Computed values

When Sr3Y3MgTe8 [R-3m] is calculated with r2SCAN+rVV10, the reflectivity (450 nm) is 30 %, the reflectivity (550 nm) is 22 %, the reflectivity (633 nm) is 20 % and the reflectivity (650 nm) is 20 %.

We ran r2SCAN+rVV10 on SrPt2SnBi [P21/m] and found that its reflectivity (450 nm) is 43 %, its reflectivity (550 nm) is 55 %, its reflectivity (633 nm) is 60 % and its reflectivity (650 nm) is 60 %.

We ran r2SCAN on TbOsGa3 [Pm-3m] and found that its reflectivity (450 nm) is 53 %, its reflectivity (550 nm) is 49 %, its reflectivity (633 nm) is 51 % and its reflectivity (650 nm) is 51 %.

When La3Al [Pm-3m] is calculated with r2SCAN, the reflectivity (450 nm) is 68 %, the reflectivity (550 nm) is 70 %, the reflectivity (633 nm) is 71 % and the reflectivity (650 nm) is 70 %.

We ran r2SCAN on Y4RuRh [I41/amd] and found that its reflectivity (450 nm) is 47 %, its reflectivity (550 nm) is 42 %, its reflectivity (633 nm) is 47 % and its reflectivity (650 nm) is 48 %.

We ran r2SCAN on SrZnC [C2/m] and found that its reflectivity (450 nm) is 46 %, its reflectivity (550 nm) is 56 %, its reflectivity (633 nm) is 56 % and its reflectivity (650 nm) is 56 %.

We ran r2SCAN on BaPt3Ge2 [C2/m] and found that its reflectivity (450 nm) is 45 %, its reflectivity (550 nm) is 50 %, its reflectivity (633 nm) is 57 % and its reflectivity (650 nm) is 57 %.

When Mg5Rh4Pt [P4/mmm] is calculated with r2SCAN, the reflectivity (450 nm) is 55 %, the reflectivity (550 nm) is 59 %, the reflectivity (633 nm) is 62 % and the reflectivity (650 nm) is 63 %.

We ran r2SCAN on La4Ge5Si2 [P2/m] and found that its reflectivity (450 nm) is 47 %, its reflectivity (550 nm) is 50 %, its reflectivity (633 nm) is 55 % and its reflectivity (650 nm) is 56 %.

We ran r2SCAN on Mg5Zn2Sn [I4/mcm] and found that its reflectivity (450 nm) is 75 %, its reflectivity (550 nm) is 76 %, its reflectivity (633 nm) is 77 % and its reflectivity (650 nm) is 77 %.

We ran r2SCAN on Hf2RhPt [Cmcm] and found that its reflectivity (450 nm) is 44 %, its reflectivity (550 nm) is 47 %, its reflectivity (633 nm) is 52 % and its reflectivity (650 nm) is 53 %.

We ran r2SCAN on CaBiMgO4 [Imma] and found that its reflectivity (450 nm) is 14 %, its reflectivity (550 nm) is 12 %, its reflectivity (633 nm) is 10 % and its reflectivity (650 nm) is 9 %.

We ran r2SCAN on HfZrW4 [F-43m] and found that its reflectivity (450 nm) is 62 %, its reflectivity (550 nm) is 59 %, its reflectivity (633 nm) is 58 % and its reflectivity (650 nm) is 58 %.

When GeNb4Se8 [P63/mmc] is calculated with r2SCAN, the reflectivity (450 nm) is 41 %, the reflectivity (550 nm) is 37 %, the reflectivity (633 nm) is 37 % and the reflectivity (650 nm) is 37 %.

When Ni5GaAs2 [Immm] is calculated with r2SCAN, the reflectivity (450 nm) is 44 %, the reflectivity (550 nm) is 54 %, the reflectivity (633 nm) is 62 % and the reflectivity (650 nm) is 62 %.

We ran r2SCAN on Th4PdPt3 [Pmm2] and found that its reflectivity (450 nm) is 41 %, its reflectivity (550 nm) is 50 %, its reflectivity (633 nm) is 56 % and its reflectivity (650 nm) is 57 %.

When Y2Co2In [Immm] is calculated with r2SCAN, the reflectivity (450 nm) is 54 %, the reflectivity (550 nm) is 52 %, the reflectivity (633 nm) is 54 % and the reflectivity (650 nm) is 55 %.

We ran r2SCAN on Ti6SnSb [Pm-3] and found that its reflectivity (450 nm) is 48 %, its reflectivity (550 nm) is 55 %, its reflectivity (633 nm) is 56 % and its reflectivity (650 nm) is 57 %.

We ran r2SCAN on LaYNb [P4/nmm] and found that its reflectivity (450 nm) is 57 %, its reflectivity (550 nm) is 58 %, its reflectivity (633 nm) is 60 % and its reflectivity (650 nm) is 60 %.

When Sc3Zr3IrTe2 [P-62m] is calculated with r2SCAN, the reflectivity (450 nm) is 41 %, the reflectivity (550 nm) is 51 %, the reflectivity (633 nm) is 53 % and the reflectivity (650 nm) is 54 %.

We ran r2SCAN on Ba3InAlSn2 [Imm2] and found that its reflectivity (450 nm) is 45 %, its reflectivity (550 nm) is 45 %, its reflectivity (633 nm) is 42 % and its reflectivity (650 nm) is 42 %.

When Ti5GaAl4 [P4/mmm] is calculated with r2SCAN, the reflectivity (450 nm) is 50 %, the reflectivity (550 nm) is 49 %, the reflectivity (633 nm) is 49 % and the reflectivity (650 nm) is 50 %.

We ran r2SCAN on Zr2IrGa8 [P4/mmm] and found that its reflectivity (450 nm) is 51 %, its reflectivity (550 nm) is 55 %, its reflectivity (633 nm) is 55 % and its reflectivity (650 nm) is 55 %.

We ran r2SCAN on Mg4RhSn2 [Cmmm] and found that its reflectivity (450 nm) is 50 %, its reflectivity (550 nm) is 50 %, its reflectivity (633 nm) is 55 % and its reflectivity (650 nm) is 55 %.

We ran r2SCAN on La2Pd2Al [Immm] and found that its reflectivity (450 nm) is 42 %, its reflectivity (550 nm) is 56 %, its reflectivity (633 nm) is 62 % and its reflectivity (650 nm) is 62 %.

When Y4Ni2GaGe4 [C2/m] is calculated with r2SCAN, the reflectivity (450 nm) is 47 %, the reflectivity (550 nm) is 52 %, the reflectivity (633 nm) is 51 % and the reflectivity (650 nm) is 51 %.

We ran r2SCAN on YMg2Sn2 [P4/mmm] and found that its reflectivity (450 nm) is 53 %, its reflectivity (550 nm) is 59 %, its reflectivity (633 nm) is 58 % and its reflectivity (650 nm) is 59 %.

We ran r2SCAN on Pd2CuGa6 [P-3m1] and found that its reflectivity (450 nm) is 67 %, its reflectivity (550 nm) is 59 %, its reflectivity (633 nm) is 69 % and its reflectivity (650 nm) is 71 %.

We ran r2SCAN on SrMgPd2Ga4 [R-3m] and found that its reflectivity (450 nm) is 41 %, its reflectivity (550 nm) is 49 %, its reflectivity (633 nm) is 56 % and its reflectivity (650 nm) is 56 %.

We ran r2SCAN on AcPd4Al [Cmmm] and found that its reflectivity (450 nm) is 54 %, its reflectivity (550 nm) is 57 %, its reflectivity (633 nm) is 59 % and its reflectivity (650 nm) is 60 %.

We ran r2SCAN on Ta3Ni2Pt3 [Immm] and found that its reflectivity (450 nm) is 53 %, its reflectivity (550 nm) is 59 %, its reflectivity (633 nm) is 57 % and its reflectivity (650 nm) is 56 %.

When LaMgSnBi [Pmmm] is calculated with r2SCAN+rVV10, the reflectivity (450 nm) is 51 %, the reflectivity (550 nm) is 54 %, the reflectivity (633 nm) is 61 % and the reflectivity (650 nm) is 64 %.